Simulation summary

1. non-crystalline In–Ga–Zn oxide with [In]:[Ga]:[Zn] = 2:1:1, In atom (bonded to 6 O; 3.28 Å from the defect) at an O vacancy holding one H (charge -1; as H on metal; the missing O was bonded to 1 In, 1 Ga and 1 Zn; nearest metals Ga at 1.5 Å, In at 1.9 Å, Zn at 2.4 Å, Ga at 3.4 Å and Ga at 3.6 Å): r²SCAN (remark: such values missed their lab check, which had only other elements; a learned potential made the glass; it may ionize in a larger cell; metals trap two of the electrons, and in HSE06 such forms are almost never as stable as charge +1) ¹¹⁵In nuclear quadrupole coupling constant (C_Q) 214 MHz, quadrupole asymmetry parameter η 0.89
2. O vacancy near the SiO2/Si(001) interface (model 3), 5.7 Å into the amorphous SiO2 from interface 1, total charge 0, reaction: Si-Si + NH3 → Si-NH2 + H-Si: r²SCAN (remark: one path at one site in one model; an end point may not be fully relaxed; may include a change elsewhere in the stack; more than one step, with one saddle converged; the path dips below its start; not checked against measurements) forward activation energy 1.11 eV
3. bilayer of PtSSe (Se-Pt-S from the bottom) on HfS2 in AbC BaC stacking, site letters run upward, cations lowercase and anions uppercase, layers constrained to equal in-plane lattice constants: optB86b-vdW (remark: not checked against measurements) electrostatic potential offset between vacuum plateaus (top minus bottom) -818.9 mV, interlayer shear mode of rigid layers 11.3 cm^-1, out-of-plane rigid-layer mode frequency 27.0 cm^-1
4. a Ga vacancy near the interface of pseudomorphic Al0.5Ga0.5N on GaN(0001), 3.6 Å into the GaN from interface 1, the Ga face, (0001), of GaN against Al0.5Ga0.5N, at a site bonded to 4 N: HSE06 (remark: one site in one model; a broken-symmetry spin state) total spin magnetisation in charge state +1 0.00 μ_B, smallest N-N interatomic distance across the vacant site (charge state +1) 3.59 angstrom, maximum on-site spin moment from Hirshfeld partitioning, on N, charge state +1 0.76 μ_B
5. reaction Ru(EtCp)(dmpd)* → Ru(EtCp)* + dmpd* on Ru(10-15) precovered with 5.9 NH per nm², 1.69 nm² cell, dmpd: 2,4-dimethylpentadienyl: RPBE//rev-vdW-DF2 (remark: the layer rearranges into a higher form than its reference, and a lower one may exist; the search may have missed a lower arrangement of the layer; the reactant is unbound in this method, so this means little) activation energy from the adsorbed reactant 0.66 eV
6. ordered Hf0.5Zr0.5O2 [Pc], F_O-Al_Hf pair, polar orthorhombic phase, Hf and Zr in alternate (001) planes, charge -2, on the O site with 2 Hf at 2.04 to 2.13 Å and 1 Zr at 2.17 Å, atom: Al with 5 O at 1.89 to 2.00 Å and 1 F at 1.92 Å, part of the defect: r2SCAN ΔSCF (remark: such values missed their lab check, which had only other elements) Al 2p BE shift referenced to the aluminum-on-hafnium defect with charge -1 0.04 eV, initial-state contribution to the Al 2p core-level shift relative to substitutional Al on the Hf site in charge state -1 -0.02 eV, final-state screening term in ΔEB(Al 2p) relative to Al_Hf(q = -1) 0.06 eV
7. non-crystalline In–Ga–Zn oxide with [In]:[Ga]:[Zn] = 4:1:1, Ga atom (bonded to 4 O; 3.60 Å from the defect) at an O vacancy holding one H (charge +1; as H on metal; the missing O was bonded to 2 In, 1 Ga and 1 Zn; nearest metals Ga at 1.6 Å, Zn at 2.1 Å, In at 2.4 Å, In at 2.5 Å and Ga at 3.2 Å): r²SCAN (remark: not checked against measurements; a learned potential made the glass; without the cell's charged background, about 0.2 eV higher per unit of positive charge; with the core hole its sign may differ) ΔEB(Ga 1s, initial state) with respect to the pristine-film Ga average -0.01 eV, Ga 1s BE shift (initial state only, same atom, defective minus pristine) 0.12 eV
8. WF6 adsorbed on low-cristobalite SiO2(101) with a surface NH2 density of 4.9 nm⁻², intact molecule, surface coverage 0.61 nm^-2: ωB97M-V//r2SCAN+rVV10 (remark: not checked against measurements; the surface is metastable, as it has a lower form) adsorption energy E_ads (negative = exothermic) -0.89 eV
9. amorphous AlN, reaction Al-N + CH3OH → Al-OCH3 + H-N of one molecule with one Al-N bond, at one 1.83 Å bond picked for a low product, with the attacked Al bonded to 4 N, and the leaving N to 3 Al at angles of 116° and 136° to the bond: rev-vdW-DF2 on r2SCAN+rVV10 geometries (remark: the same calculation in r2SCAN+rVV10 missed its lab check on reaction energies; a learned potential made the glass; other bonds change too; the search is unsure in glasses with a metal; the molecule falls apart with no barrier) reaction energy relative to the gas-phase molecule and the pristine glass (negative = exothermic) 1.30 eV
10. amorphous GeSe2, reaction Se-Se + H2S → Se-SH + H-Se of one molecule with one Se-Se bond, at one 2.36 Å bond picked as typical, with the attacked Se bonded to 1 Ge and 1 Se, and the leaving Se to 1 Se and 1 Ge at an angle of 101° to the bond: PBE0-D3(BJ) on r2SCAN+rVV10 geometries (remark: barely checked against measurements; a learned potential made the glass; other bonds change too; probably about 0.2 eV too low, to judge by coupled cluster on molecules; the highest of 2 saddles; a higher saddle may lie on the way) transition-state energy relative to the gas-phase molecule and pristine glass 1.55 eV, Ea (from the molecule's lowest state next to the bond) 1.93 eV
11. oxygen interstitial in melt-quenched amorphous InGaZnO4 (270 K/ps), at a site where it rests at charge 0 as a peroxide ion, with O bonded to Zn at 2.01 Å, Zn at 2.05 Å, In at 2.34 Å, and O bonded to Zn at 2.06 Å, Ga at 2.14 Å: r²SCAN (remark: a learned potential made the glass; not checked against measurements, and a related check on crystals missed; a single hole may be bound too weakly; one site in one model; a lower form of another sort isn't counted) (2-/-) charge transition level below the CBM 1.20 eV, (2-/-) charge transition level above the VBM 0.09 eV
12. Hf [P63/mmc], Au diffusing by the vacancy mechanism, substitutional on the Hf site, paired with V_Hf: optB86b-vdW on r2SCAN geometries (remark: the same calculation in r2SCAN missed its lab check on differences between solutes) Ea for diffusion, equilibrium cv 2.99 eV, activation energy for diffusion with a frozen-in vacancy concentration 0.67 eV
13. gaseous CoCp(CO)(NMe3), name: carbonyl(cyclopentadienyl)(trimethylamine)cobalt: ωB97M-V//ωB97X-D3(BJ) (remark: a ground state's spin is unsure) Co 3d character of the vertically ionized orbital 46 %, C 2p character of the vertically ionized orbital 37 %, N 2p character of the vertically ionized orbital 6 %, C 2s character of the vertically ionized orbital 4 %, rms radius of the hole orbital for vertical ionization 1.8 angstrom
14. bare (0001) surface of α-Al2O3, C atom (bonded to 2 C and 2 Co) of intact adsorbed dicobalt hexacarbonyl tert-butylacetylene, coverage 0.73 × 10¹⁴ cm⁻²: r2SCAN on r2SCAN+rVV10 geometries (remark: a bond of the surface opens) ground-state q_Bader(C) -0.28 e, Bader charge of C with the core hole (hole charge included) -1.16 e, increase in the adsorbate's Bader electron population with the core hole (an overestimate of the charge transfer) 0.19
15. Al3 Pd2 [P-3m1], free-standing [0001] NW (diameter 0.82 nm), wire stoichiometry Al10Pd7, 17 atoms in the 1D unit cell, temperature 300 K, axial current flow: RPBE on rescaled r2SCAN geometries (remark: not checked against measurements) ballistic Landauer conductance 4.68 G₀, ballistic electrical conductance divided by cross-section area 0.673 ×10¹⁵ S/m², ballistic conductance per unit area normalised by its bulk value 1.48, σ/σ_bulk in the constant relaxation time approximation with τ = τ_bulk 0.969
16. N dangling bond (backed by two Si) with S in place of the N near the interface of Si3N4 on the polar faces of GaN, 2.7 Å into amorphous Si3N4 from interface 1 (Ga face, (0001), of GaN): HSE06 (remark: one site in one model) total spin magnetisation in charge state +1 1 μ_B, d_min of the S atom (bond to Si, q = +1) 2.095 angstrom, intrinsic atomic orbital (IAO) partial charge of S in charge state +1 -0.17 e, maximum on-site spin moment from Hirshfeld partitioning, on N, charge state +1 0.36 μ_B